Formula  System  Functional  Remark  Reaction enthalpy at 298 K [kJ/mol]
gas-phase ligand exchange between Ga(C2H5)F2 and Zn(C2H5)2 to form Ga(C2H5)2F and Zn(C2H5)F  -  CCSD(T)//ωB97X-D3(BJ)  not checked against measurements  -8.9
gas-phase oxidative addition Ru(PhEt) + HF → RuH(PhEt)F  PhEt: ethylbenzene  PW6B95-D3(BJ)//ωB97X-D3(BJ) (ωB97X-V for some structures)  the same calculation in ωB97M-V missed its lab check on transition metals' reaction enthalpies  -163.7